Computed values

We ran r2SCAN+SOC on AgPt3Cu2Al2 [Fmmm, orthorhombic] (remark: doubtful: the cell and its end members may not have kept one structure) and found that its excess enthalpy over a mechanical mixture of P4/mmm Pt2CuAl and P4/mmm Ag2CuAl is -0.754 meV per atom.
We ran EAM (force field) on AgPtCuAl [Pmmm] (remark: doubtful: the cell and its end members may not have kept one structure) and found that its excess enthalpy over a mechanical mixture of P4/mmm Pt2CuAl and P4/mmm Ag2CuAl is 122.7 meV per atom.